Simulation summary

With MS2, we obtain for a sheet of SnGeSe2 (Pmc21) (3 layers) (remark: doubtful) a CBM depth below vacuum of 3.36 eV.
Calculations on the Br$_2$Cs$_3$H(11-20) surface (P-6m2) (9.8 Å film) with HSE06@PBE yield a CBM depth below vacuum of 1.10 eV.